{"formula": "C10H2Cl2O2S2", "sg": "P2_1/c", "case": "under 2 GPa pressure", "xc": "N12-SX", "calculated energy gap [eV]": 1.24}
{"formula": "CdZn2HgS4", "sg": "I-4", "xc": "sX-LDA", "calculated min. direct gap [eV]": 1.778}
{"formula": "MnCr2SiSe6", "sg": "R3", "case": "+2% biaxial strain in the (0001) plane, other dimensions held", "xc": "DFT (PBEsol)", "electronic density of states near the Fermi level (within about 0.2 eV) [states/eV per atom]": 0.407, "DOS spin polarization near EF [%]": 49.66, "maximum atom-resolved spin moment [Bohr magnetons]": 3.625, "ΔE vs. the undeformed cell [meV/atom]": 8.557, "mean in-plane stress σ∥ (positive = tensile) [GPa]": 3.382}
{"formula": "Ti5NbCu6", "sg": "Immm", "xc": "HSE06 hybrid DFT", "electronic density of states near the Fermi level (within about 0.4 eV) [states/eV per atom]": 0.696}
{"formula": "SbNS2Cl6", "sg": "Immm", "case": "under 6 GPa pressure", "xc": "mBEEF", "calculated energy gap [eV]": 1.62}
{"formula": "GaB2N2Sb", "sg": "Fmm2", "case": "on the lattice of GaB2N2As", "xc": "vdW-DF2", "remark": "doubtful: the gap is so narrow that the bands may be crossed or inverted", "calculated min. direct gap [eV]": 0.542}
{"formula": "SrPdO3", "sg": "P6_3/mmc", "xc": "PET-MAD-S 1.6 (machine-learned potential)", "lowest zone-center optical phonon frequency (negative if imaginary) [cm-1]": -70.01}
{"formula": "Na2RuBr6", "sg": "R-3", "case": "keeping the Ag2RuBr6 lattice", "xc": "rev-vdW-DF2", "net magnetization [μB/atom]": 0.22}